{"formula": "interstitial B at the metastable form of the Σ5 (310)[001] symmetric tilt grain boundary in θ-CuAl2", "case": "most stable interstitial site, one solute atom per 0.91 nm²", "xc": "r²SCAN", "remark": "not checked against measurements", "ΔE_seg (bulk interstitial reference in CuAl2, negative = segregation favored) [eV]": -0.77}